At the r2SCAN+rVV10 level, Ca2SnI6 in P-31m shows an rms atomic displacement of calcium per Cartesian direction at 298 K of 0.156 Å, an rms atomic displacement of tin per Cartesian direction at 298 K of 0.158 Å and an rms atomic displacement of iodine per Cartesian direction at 298 K of 0.159 Å.